DFT results

SSe₂ in C2 was studied in PET-OMAD-S+D3(BJ) (machine-learned potential) (remark: doubtful: the cell and its end members may not have kept one structure), where its mixing energy relative to Se and S in the P3221 structure equals 24.69 meV per atom.